Calculated properties

According to DFT-LDA, the neutral V_Ag defect (site 4 of 4) in Ag9Ga2Sn [P4/mmm] (cell size N_atoms = 24) (remark: doubtful) has a density of states within about 0.4 eV of the Fermi level of 0.359 states/eV per atom. According to r2SCAN+SOC, Sc3Au2Al2Zn2 [Cm] (remark: doubtful: the cell and its end members may not have kept one structure) has an energy of mixing from Sc3Au2Zn4 and Sc3Au2Al4 in the C2/m structure of -10.74 meV/atom. According to r2SCAN+rVV10, the neutral V_As defect (site 3 of 4) in InGa3As4 [Pm] (32-atom cell, chemical potentials of the pure elements) has a formation energy of 2.9 eV. According to HSEsol+SOC, KHg2AlS4 (100) [I222] (slab thickness = 12.8 Å) has a theoretical band gap of 3.0 eV. At the DFT (PBEsol) level, As substituting for Ge (site 4 of 5) in SnGe5 [P63mc] (1 in 40) (remark: doubtful: the moment doesn't fit the electron count, so bands are partly filled on this k-mesh) shows a net spin moment of the cell of 0.526 μB and a largest spin moment on one atom of 0.028 μB. According to r2SCAN meta-GGA, TiSiO4 (010) [Cmmm] (slab thickness = 6.3 Å) has a mean distance to the nearest neighbour of 1.778 Å, a distance between the film's outermost nuclei of 5.686 Å and a shortest distance between two atoms of 1.680 Å. According to r2SCAN meta-GGA, the neutral Al_Ga defect (site 6 of 7) in Ga7AlN6P2 [Cm] (32-atom cell, chemical potentials of the pure elements) has a formation energy of -1.2 eV. At the r2SCAN+SOC level, vanadium incorporated on the Sc sublattice in Sc2C [P-3m1] (1 out of 18) shows a density of states within about 0.4 eV of the Fermi level of 0.820 states/eV per atom. At the PET-OMAD-S (machine-learned potential) level, Sc2SbTe [P4/mmm] shows a volume of 24 Å³/atom. At the HSE06 hybrid DFT level, MgCN2 (11-20) [P6_3/mmc] (slab thickness = 8.1 Å) shows a surface energy of 0.7 J/m2. According to DFT (PBEsol), IrNi3 (110) [P4/mmm] (slab thickness = 9.2 Å) has a magnetic moment of 0.4 μB/atom. According to r2SCAN meta-GGA, Pb4CdS5 [Immm] has a formation energy of -0.7 eV/atom.